Calculated properties

Q: What does r2SCAN give for SiO2 (space group Cc)?
A: The mean on-site interatomic force constant (IFC) for Si is 799 N/m and the mean on-site interatomic force constant (IFC) for O is 423 N/m.